Calculated properties

We ran r²SCAN+SOC on the (010) surface of Zr5NbC6 (C2/m) (14.7 Å film) and found that its work function Φ is 3.0 eV. We ran r2SCAN meta-GGA on the (100) surface plane of MgLa₂Y intermetallic (C2/m) (13.1 Å film) and found that its D(E) averaged from about 0.2 eV below to about 0.2 eV above E_F is 1.195 states/eV per atom. When Sc substituting for Ba (Sc_Ba) in CaC2-type barium peroxide (12.5% Sc) is calculated with r²SCAN+D3(BJ) (remark: doubtful), the calculated width of the largest electronic gap close to E_F is 1.716 eV. When Mo substituting for Si (Mo_Si) in stannite Cu₂HgSiTe₄ (I-42m) (1 in 5) is calculated with DFT-LDA (remark: doubtful: the moment doesn't fit the electron count, so bands are partly filled on this k-mesh), the total spin moment m_s of the cell is 1.61 Bohr magnetons and the maximum local spin moment is 1.088 Bohr magnetons. When Fe2RhAu5Al4 (I4/mmm) is calculated with DFT (PBEsol), the ΔE_f is -0.3 eV atom⁻¹. When the (101) surface plane of Ti₃Cu₂Ga intermetallic (P4/mmm) (10.8 Å film) is calculated with HSE12s, the work function Φ is 3.8 eV. When Ni₂InGa₂ intermetallic (P-3m1) is calculated with DFT (PBEsol), the ΔE_f is -0.3 eV atom⁻¹. When indium aluminum gallium phosphide (InAlGaP₃) (Cm) is calculated with DFT (PBEsol), the orientationally averaged effective hole mass (harmonic average) is 0.264 mₑ and the enthalpy of mixing ΔH_mix from the C2/m end members InGa₂P₃ and InAl₂P₃ is -1.995 meV atom⁻¹. We ran DFT (PBEsol) on the (001) surface of NiB (Cmcm) (7.4 Å film) and found that its E_surf is 2.8 J/m². We ran SevenNet-0 (machine-learned potential) on Pd₃Pt₃AlIn intermetallic (C2/m) and found that its mean atomic volume is 16 Å³/atom. We ran vdW-DF-cx on a neutral Ga monovacancy (V_Ga) in tantalum gallium boride (Ta₅GaB₂) (Fmmm) (32-atom cell) and found that its D(E) averaged from about 0.4 eV below to about 0.4 eV above E_F is 0.583 states/eV per atom. We ran N12 on Pd substituting for Co (Pd_Co) (next to 10 Co and 2 Fe) in FeCo₅ intermetallic (P-62m) (1 in 30) and found that its D(E) averaged from about 0.4 eV below to about 0.4 eV above E_F is 1.302 states/eV per atom, its spin polarisation near the Fermi level is -34.78 %, its total spin moment m_s of the cell is 58.52 Bohr magnetons and its maximum local spin moment is 2.393 Bohr magnetons.